DFT results

[r2SCAN meta-GGA] cesium peroxide (Cs2O2) (space group Immm): CBM effective mass = 0.66 m_0
[HSE06 hybrid DFT] La2GeI2 (space group R-3m): computed Eg^dir = 0.79 eV, bandgap calculated with spin–orbit coupling (SOC) = 0.63 eV
[derived from harmonic phonons (r2SCAN+U, with PBEsol+U's Born charges)] guyanaite (chromium oxyhydroxide) (space group Pmn21): CV/V (r2SCAN+U, harmonic, T = 298 K) = 2.91 MJ/(m³·K)
[r2SCAN, from the Fermi surface] Nb5Pt3 (space group Pmn21): average plasma frequency = 2.27 eV
[r2SCAN+rVV10] Ba2HfTe2Se2 (space group Pbam) (remark: without LO-TO splitting): highest optical phonon frequency at Γ = 197 cm⁻¹
[r2SCAN+rVV10, from the Fermi surface] CuTh2Te6 (space group P21/m): average plasma frequency = 3.65 eV
[r2SCAN meta-GGA] Li12BaSn (space group Fm-3c): width of the photon-energy interval showing hyperbolic behaviour = 0.00 eV, C* value in CIELAB colour space = 18, L* = 87, a* value = 3, b* (yellowness/blueness) = 18, plasma energy (minimum over polarisation directions) = 2.80 eV
[r2SCAN+rVV10] NaAuTe (space group Cmme): lowest zone-centre optical mode frequency = 37 cm⁻¹, max. Gamma-point phonon frequency (incl. LO/TO splitting) = 214 cm⁻¹